Task: estimate the PBEsol result for the point defect B<sub>C</sub> (site 5 of 5) in Ta<sub>2</sub>Si<sub>3</sub>C<sub>5</sub> (P3m1, No. 156) (20% B-doped) (remark: doubtful).
Answer: DOS near E<sub>F</sub> (about ±0.4 eV) 0.297 states/eV per atom

Task: estimate the PBEsol result for VTi<sub>3</sub>O<sub>8</sub> (C2/m, No. 12) (remark: doubtful).
Answer: DOS near E<sub>F</sub> (about ±0.4 eV) 0.286 states/eV per atom and electron spin polarization in an energy window around E<sub>F</sub> 83.12 %

Task: estimate the WC result for the point defect V<sub>Ge</sub>[0] (next to 4 Si) in SnSi<sub>2</sub>Ge<sub>3</sub> (P3m1, No. 156) (calculated in a cell of 24 atoms).
Answer: DOS near E<sub>F</sub> (about ±0.4 eV) 0.230 states/eV per atom

Task: estimate the SCAN result for the point defect Rh<sub>i</sub>[0] in BiRh<sub>2</sub> (Fm-3m, No. 225) (calculated in a cell of 24 atoms).
Answer: DOS near E<sub>F</sub> (about ±0.4 eV) 0.488 states/eV per atom

Task: estimate the r²SCAN+rVV10 result for Co<sub>3</sub>TaTi<sub>2</sub> (Cm, No. 8).
Answer: DOS near E<sub>F</sub> (about ±0.4 eV) 0.875 states/eV per atom

Q: What does optB88-vdW give for the point defect Br<sub>Se</sub> in Nb<sub>2</sub>S<sub>3</sub>Se (P3m1, No. 156) (on 1 of 4 sublattice sites)?
A: The DOS near E<sub>F</sub> (about ±0.4 eV) is 0.599 states/eV per atom.

Q: What does PBE+D3(BJ) give for Sn substituting for Al (5-fold site) in LaAgAl3 (I4mm) (1 in 27)?
A: The DOS near E<sub>F</sub> (about ±0.4 eV) is 0.310 states/eV per atom.

Task: estimate the r2SCAN result for the point defect C<sub>i</sub>[0] in orthorhombic W<sub>2</sub>C (calculated in a cell of 24 atoms).
Answer: DOS near E<sub>F</sub> (about ±0.4 eV) 0.471 states/eV per atom

Task: estimate the PBE result for AlW2Mo3 (Pm).
Answer: DOS near E<sub>F</sub> (about ±0.4 eV) 0.543 states/eV per atom

Task: estimate the r2SCAN result for a neutral C interstitial in TaWMoN3 (R3) (24-atom cell).
Answer: DOS near E<sub>F</sub> (about ±0.4 eV) 0.385 states/eV per atom

Q: What does LDA give for the point defect Ti<sub>Y</sub>[0] (next to 1 Ge, 4 Si and 4 Ti) in Ti<sub>2</sub>Y<sub>2</sub>GeSi (P4mm, No. 99) (calculated in a cell of 24 atoms)?
A: The DOS near E<sub>F</sub> (about ±0.4 eV) is 1.016 states/eV per atom.

Q: What does r²SCAN+rVV10 give for a neutral Al vacancy (site 2 of 2) in In2GaAl3As6 (C2/m) (36-atom cell)?
A: The DOS near E<sub>F</sub> (about ±0.4 eV) is 0.216 states/eV per atom.

Task: estimate the PBE result for the point defect Ba<sub>Sr</sub> in cubic Laves phase Pd<sub>2</sub>Sr (Fd-3m, No. 227) (25% Ba-doped).
Answer: DOS near E<sub>F</sub> (about ±0.4 eV) 0.410 states/eV per atom

Q: What does PBEsol give for the point defect V<sub>Ga</sub>[0] in Heusler GaPd<sub>2</sub>Li (Fm-3m, No. 225) (calculated in a cell of 32 atoms) (remark: doubtful)?
A: The DOS near E<sub>F</sub> (about ±0.4 eV) is 0.294 states/eV per atom.

Q: What does r2SCAN give for the point defect V<sub>Mg</sub>[0] (6-fold site) in Mg<sub>3</sub>Li<sub>2</sub>As<sub>2</sub>S (P4/mmm, No. 123) (calculated in a cell of 32 atoms)?
A: The DOS near E<sub>F</sub> (about ±0.4 eV) is 0.300 states/eV per atom.

Task: estimate the r2SCAN result for the point defect Cu<sub>Mn</sub> in MnB<sub>2</sub> (P6/mmm, No. 191) (on 1 of 8 sublattice sites).
Answer: DOS near E<sub>F</sub> (about ±0.4 eV) 0.184 states/eV per atom, electron spin polarization in an energy window around E<sub>F</sub> 29.81 %, total magnetization of the cell 4.298 μ_B and maximum local spin moment 3.013 μ_B

Q: What does PBE give for the point defect Ta<sub>Mo</sub> (next to 6 Mo and 2 Ti) in Mo<sub>5</sub>Ti<sub>2</sub> (Fmmm, No. 69) (5% Ta-doped)?
A: The DOS near E<sub>F</sub> (about ±0.4 eV) is 0.901 states/eV per atom.

Task: estimate the optB88-vdW result for the point defect Al<sub>Si</sub> (site 2 of 4) in GeSi<sub>2</sub>C<sub>2</sub>Sn (P3m1, No. 156) (on 1 of 12 sublattice sites).
Answer: DOS near E<sub>F</sub> (about ±0.4 eV) 0.131 states/eV per atom

Task: estimate the PBEsol result for the point defect V<sub>O</sub>[0] (next to 1 Nb and 1 Ti) in NbTiBa<sub>2</sub>O<sub>6</sub> (P4/mmm, No. 123) (calculated in a cell of 30 atoms).
Answer: DOS near E<sub>F</sub> (about ±0.4 eV) 0.308 states/eV per atom

Q: What does RPBE give for the point defect As<sub>N</sub> (next to 6 Hf) in AlTi<sub>2</sub>Hf<sub>2</sub>N<sub>3</sub> (P6<sub>3</sub>/mmc, No. 194) (16.7% As-doped)?
A: The DOS near E<sub>F</sub> (about ±0.4 eV) is 0.363 states/eV per atom.

Task: estimate the LAK result for Sn<sub>2</sub>CuAu (P-3m1, No. 164) (remark: doubtful: the average over energy may be far from the value at the Fermi level itself, and can even change the other way).
Answer: DOS near E<sub>F</sub> (about ±0.4 eV) 0.301 states/eV per atom

Q: What does PBEsol give for Na8IrPtO8 (P4/m) (remark: doubtful: a missing or small moment may come from starting with too little spin, or none)?
A: The DOS near E<sub>F</sub> (about ±0.4 eV) is 0.766 states/eV per atom and the mixing energy relative to Na<sub>4</sub>IrO<sub>4</sub> and Na<sub>4</sub>PtO<sub>4</sub> in the I4/m structure is -8.129 meV atom⁻¹.

Task: estimate the PBE result for the point defect Se<sub>C</sub> in WNb<sub>2</sub>CN<sub>2</sub> (P3m1, No. 156) (on 1 of 4 sublattice sites).
Answer: DOS near E<sub>F</sub> (about ±0.4 eV) 0.199 states/eV per atom

Task: estimate the LDA result for Hf<sub>4</sub>Se<sub>4</sub>Te<sub>3</sub>S (P3m1, No. 156).
Answer: DOS near E<sub>F</sub> (about ±0.4 eV) 0.203 states/eV per atom

Q: What does PBE give for Si<sub>2</sub>CGe (P3m1, No. 156)?
A: The DOS near E<sub>F</sub> (about ±0.4 eV) is 0.181 states/eV per atom.

Task: estimate the r2SCAN result for the point defect Ta<sub>Nb</sub> in VNbN<sub>2</sub> (P-6m2, No. 187) (11.1% Ta-doped).
Answer: DOS near E<sub>F</sub> (about ±0.4 eV) 0.179 states/eV per atom

Q: What does PBEsol give for O substituting for C (site 3 of 3) in monoclinic Nb6C5 (C2/m) (6.67% O)?
A: The DOS near E<sub>F</sub> (about ±0.4 eV) is 0.384 states/eV per atom.

Task: estimate the r2SCAN result for the point defect C<sub>B</sub> (site 1 of 4) in RuLuB<sub>4</sub> (Pbam, No. 55) (3.12% C-doped).
Answer: DOS near E<sub>F</sub> (about ±0.4 eV) 0.194 states/eV per atom

Q: What does r2SCAN give for PdIrTi<sub>2</sub>Si<sub>4</sub> (Pm, No. 6)?
A: The DOS near E<sub>F</sub> (about ±0.4 eV) is 0.414 states/eV per atom.

Task: estimate the PBE result for Cu substituting for Ir in SrIr2 (Fd-3m) (1 in 16).
Answer: DOS near E<sub>F</sub> (about ±0.4 eV) 0.874 states/eV per atom

Q: What does PBEsol give for the point defect As<sub>Se</sub> in FeSe (P6<sub>3</sub>/mmc, No. 194) (12.5% As-doped)?
A: The DOS near E<sub>F</sub> (about ±0.4 eV) is 1.041 states/eV per atom, the electron spin polarization in an energy window around E<sub>F</sub> is -27.95 %, the total magnetization of the cell is 12.22 μ_B and the maximum local spin moment is 1.628 μ_B.

Q: What does SCAN give for CaCu5-type Cu<sub>5</sub>La?
A: The DOS near E<sub>F</sub> (about ±0.4 eV) is 0.581 states/eV per atom.